Simulation summary

1. Sr6Ag5Ga [Immm]: r2SCAN atomic volume 30 Å³/atom
2. Sc3Na2Cl8 [#8]: r2SCAN m_e* at 2° from c 4.5 m_0, electron effective mass m_e* along the b direction 18 m_0, m_n* at 2° to the bc-plane normal 25 m_0
3. Sn2Mg2Sr [#11]: r2SCAN CIELAB lightness L* 76, CIELAB a* -1, CIELAB b* -7, chroma C* 7
4. SmTlGeS4 [#11]: r2SCAN+rVV10 average partial charge on thallium by Bader partitioning 0.71 e, average partial charge on samarium by Bader partitioning 1.97 e, average partial charge on germanium by Bader partitioning 1.39 e, average partial charge on sulfur by Bader partitioning -1.02 e
5. LiPd2Au5 [I4/mmm]: r2SCAN Li-site V_zz 0.01 ×10²¹ V/m², Pd-site V_zz 2.60 ×10²¹ V/m², EFG asymmetry parameter η at the Pd site 0.80, absolute value of eQV_zz/h at the palladium nucleus 41.6 MHz, highest zero-field quadrupole resonance frequency of the Pd nuclei 11.4 MHz
6. Tl3U2PuS6 [C2/m]: r2SCAN+rVV10 ΔE_f -1.4 eV per atom
7. HfNi9Sn2 [P4/mmm]: r2SCAN N(E_F) including spin-orbit coupling 0.35 per eV per atom
8. FeNi3Ga2 [P-3m1]: r2SCAN largest magnetic moment from the spin density integrated over an atomic sphere 3.07 Bohr magnetons
9. Pd4GeSi3 [Pm]: r2SCAN stiffness coefficient c44 77.6 GPa, stiffness coefficient c55 96.4 GPa, stiffness coefficient c66 79.3 GPa, stiffness coefficient c15 3.4 GPa, stiffness coefficient c25 0.6 GPa, stiffness coefficient c35 -5.3 GPa
10. Ni4Ca3Si4N3 [#139]: r2SCAN mean interband ε″ (800–2500 nm) 24
11. Lu2CuS2O14Te2 [#2]: r2SCAN+U distance to the convex hull 0.0 meV per atom, mass per unit volume 5.38 g/cm³, formation energy per atom including spin-orbit coupling -2.055 eV per atom
12. Bi2AlTi8 [#12]: r2SCAN magnetic moment per atom 0.0 μB per atom
13. Al6Mg2Y [#191]: r2SCAN unscreened plasma energy of the conduction electrons 6.17 eV, minimum unscreened ħω_p over polarizations 5.94 eV, position of the lowest plasmon resonance 14.41 eV, −ε_1/ε_2 at 633 nm 0.36, solar absorptance α_s (opaque) 27 %, visible transmittance T_vis at a film thickness of 10 nm 12 %
14. zirconium disulfide (ZrS2) [#186]: r2SCAN+rVV10 stiffness coefficient c11 141 GPa, stiffness coefficient c12 29.1 GPa, stiffness coefficient c13 9.4 GPa, stiffness coefficient c33 34.1 GPa, stiffness coefficient c44 6.5 GPa
15. ThLiKBr6 [#163]: r2SCAN+rVV10 Br-site V_zz 6.05 ×10²¹ V/m², EFG asymmetry parameter η at the Br site 0.90, absolute value of eQV_zz/h at the bromine nucleus 45.2 MHz, highest zero-field quadrupole resonance frequency of the Br nuclei 25.5 MHz
16. C28H26N4O10S2 [#2]: r2SCAN+rVV10 E(VB) − E(VB−1) 0.08 eV